Calculated properties

compound, space group, method, enthalpy of formation [eV per atom]
CeNiRhAs2, P4/nmm, DFT (r2SCAN), -0.98